DFT results

Calculations on the (001) face of LaRu₂Ge₂ [I4/mmm, No. 139] (half a plane of La termination above Ge) with r²SCAN yield a directionally averaged tensile surface stress of 0.4 N/m. Calculations on the (100) surface of epsilon1-Cu3Ge [Pmmn] (ending in Cu3Ge over Cu3Ge) with r²SCAN yield a directionally averaged tensile surface stress of 4.1 N/m. With r²SCAN, we obtain for the (211) face of tetragonal Zr₂Fe (Fe termination above Zr) a directionally averaged tensile surface stress of 0.9 N/m. Calculations on the (111) face of tetragonal tungsten trioxide [P4/nmm, No. 129] (half a plane of O termination above W) with r²SCAN yield a directionally averaged tensile surface stress of 2.3 N/m. Calculations on the (101) surface of stannite Cu2CdSnSe4 [I-42m] (ending in half a plane of Cd over Se) with r²SCAN yield a directionally averaged tensile surface stress of -0.2 N/m. With r²SCAN, we obtain for the (101) face of LaZnPO [P4/nmm, No. 129] (P termination above ZnO) a directionally averaged tensile surface stress of 1.1 N/m. With r²SCAN, we obtain for the (111) face of Ba₂RuH₆ [Fm3̄m, No. 225] (Ba termination above 3 H) a directionally averaged tensile surface stress of 1.2 N/m. With r²SCAN, we obtain for the (101) surface of Sr5Pd2In [I4/mcm] (ending in half a plane of Sr over Sr and Pd) a directionally averaged tensile surface stress of 0.4 N/m. Calculations on the (111̄) face of ZnGa₂VO₆ [C2/c, No. 15] (ZnO termination above Ga) with r2SCAN+U yield a directionally averaged tensile surface stress of -0.1 N/m. With r²SCAN, we obtain for the (111) face of Nb₂Co₇ [Fmmm, No. 69] (half a plane of Co termination above Nb) a directionally averaged tensile surface stress of 2.6 N/m. With r2SCAN+U, we obtain for the (001) face of tokyoite (Ba₂MnV₂O₈(OH)) (2 O termination above Ba) a directionally averaged tensile surface stress of 0.7 N/m. Calculations on the (101) face of ScPtSi [Pnma, No. 62] (Sc₂PtSi termination above Pt) with r²SCAN yield a directionally averaged tensile surface stress of 0.3 N/m.